DFT results

Calculations on HfRhAl (space group Pnma, No. 62) with r2SCAN meta-GGA yield an interband contribution to ε2 at 0.5 eV of 32, an interband contribution to ε2 at 0.75 eV of 31, an interband contribution to ε2 at 1 eV of 34, an interband contribution to ε2 at 1.25 eV of 29, an interband contribution to ε2 at 1.5 eV of 32 and an interband contribution to ε2 at 2 eV of 21.